First-principles data

Calculations on CuCd2GaS4 [I-42m] (-1.5% uniaxial strain along [001], other dimensions held) with r²SCAN yield a calculated smallest direct gap of 1.051 eV.
With MACE-MPA-0 (machine-learned potential), we obtain for Li2CP2 [I4/mmm] (remark: doubtful: it relaxed to a cell whose proportions differ from the given one's by over 8%) a bulk modulus B0 of 21 GPa.
With PET-OMAD-S (machine-learned potential), we obtain for Ga6AsSb5 [R3] a C44 of 23.76 GPa, a polycrystalline Poisson's ratio ν (Hill average) of 0.262, a Vickers hardness HV from an empirical formula of 4.272 GPa, a longitudinal sound velocity vl (polycrystalline) of 3.972 km/s, a transverse sound velocity vt of the polycrystalline aggregate of 2.256 km/s and a ΘD (elastic) of 247.6 K.
With MS-B86bl, we obtain for Lu8AsPS4 [Amm2] a calculated Eg of 0.00 eV.